Simulation summary

formula  symmetry  case  functional  result
Hf3Co6B3Si2Ge  Fmm2  -  HSE06 hybrid DFT  calculated band gap E_g 0.0 eV
SrAu4In  F-43m  K substituting for Sr, 25% K  r2SCAN meta-GGA  lattice constant a 8.007 Å; average bond length at the dopant site (16 nearest neighbors) 3.350 Å; change in average atomic volume 0.122 %
Ti4C2AsP  P-6m2  (11-20) surface, 7.8 Å film  r2SCAN meta-GGA  electronic density of states near the Fermi level (within about 0.2 eV) 0.393 states/eV per atom
SrLaCoH₆(110)  F-43m  5.1 Å thick film  r2SCAN meta-GGA  total magnetic moment per atom 0.2 μB/atom